Calculated properties

* thermal ALD of Ir on Ir(111) from Ir(CH2CHCH2)3, then O3, then H2, doses: 10 Pa for 2 s then 100 Pa for 10 s then 100 Pa for 10 s, with 5 s purges: a mean-field microkinetic model on rev-vdW-DF2 (worse than guessing on published processes) (remark: this model missed its lab check; the precursor already loosens a ligand as it lands; the model has no sink for the precursor's carbon, so any that stays limits growth; the precursor may go on decomposing, so the real window may end far lower; the film may be impure) onset temperature of the ALD window in a scan from 50 to 400 °C 100 °C
* thermal atomic layer deposition of MoSi2 from MoF6 followed by Si3H8 on the Mo/Si-terminated (110) surface of tetragonal MoSi2, doses: 10 Pa for 2 s then 100 Pa for 10 s, with 5 s purges: a mean-field microkinetic model on RPBE//rev-vdW-DF2 (worse than guessing on published processes) (remark: this model missed its lab check; some by-products' volatility is assumed; saturation is unsure, as dense layers rebuild the surface; a dose's limit may be the assumed depth at some temperatures) onset temperature of the ALD window in a scan from 50 to 400 °C 125 °C, highest temperature of the ALD window, scanned from 50 to 400 °C 400 °C
* thermal ALD of Cu on Cu(111) from [Cu(Me-amd)]2, then CH3CH2OH, doses: 10 Pa for 2 s then 100 Pa for 10 s, with 5 s purges, Me-amd: N,N'-dimethylacetamidinate: a mean-field microkinetic model on rev-vdW-DF2 (worse than guessing on published processes) (remark: this model missed its lab check; the precursor already loosens a ligand as it lands; the model has no sink for the precursor's carbon, so any that stays limits growth) onset temperature of the ALD window in a scan from 50 to 400 °C 50 °C